tetragonal PbSeSnTe [I-4m2, no. 119] by r2SCAN (remark: doubtful: the cell and its end members may not have kept one structure) → mixing energy relative to Pb2SeTe and Sn2SeTe in the I41/amd structure 6.628 meV/atom